Simulation summary

WC predicts that the point defect Mg_Bi (12-fold site) in monoclinic In₅Sn₂Bi₅ intermetallic in C2/m (site fraction 1/15) (remark: doubtful: it includes the strain energy of another functional's geometry) has a substitution energy of -0.16 eV. DFT (PBEsol) predicts that W substituting for Pt in PtN2 in Pa-3 (1 in 8) has a substitution energy of 1.38 eV. PBEsol+D3(BJ) gives the point defect Br_Te (site 4 of 4) in monoclinic Ga₈Te₄SeS₃ in Pm (site fraction 1/8) (remark: doubtful: it includes the strain energy of another functional's geometry) a substitution energy of -0.03 eV. r2SCAN meta-GGA predicts that the point defect Rh_Zr in tetragonal Zr₂Si (zirconium silicide) in I4/mcm (site fraction 1/16) has a substitution energy of 0.88 eV. HSE06 hybrid DFT gives the point defect Al_Pb in monoclinic PbSnS₂ (lead tin sulfide) in P2₁/c (site fraction 1/8) (remark: doubtful: it includes the strain energy of another functional's geometry) a substitution energy of -0.03 eV. r2SCAN meta-GGA gives the point defect B_O in trigonal Zr₆NO in P3̄1c (site fraction 1/4) a substitution energy of 5.52 eV. PET-OMat-S (machine-learned potential) gives the point defect Pt_Pd (site 1 of 3) in orthorhombic Sr₂Pd₄InAs₃ (strontium palladium indium arsenide) in C222 (site fraction 1/12) a substitution energy of 0.13 eV. r2SCAN meta-GGA predicts that the point defect Cd_Mg (site 2 of 6) in orthorhombic Mg₄YCu intermetallic in Cmmm (site fraction 1/32) has a substitution energy of -0.30 eV. DFT-LDA predicts that the point defect I_Se in a sheet of SbSeCl (site fraction 1/10) (remark: doubtful: it includes the strain energy of another functional's geometry) has a substitution energy of 0.11 eV. optB88-vdW gives the point defect Si_Sb (next to 6 Te) in monoclinic Sb₄S₃SeTe₂ in Cm (site fraction 1/12) a substitution energy of 0.68 eV. r2SCAN meta-GGA predicts that Rh substituting for Co (6-fold site) in YCo4Al in P-6m2 (1 in 24) has a substitution energy of -0.45 eV. r2SCAN-L gives the point defect Pb_Si in tetragonal SnZn₂SiP₄ in I4̄ (site fraction 1/5) (remark: doubtful: it includes the strain energy of another functional's geometry) a substitution energy of 1.36 eV.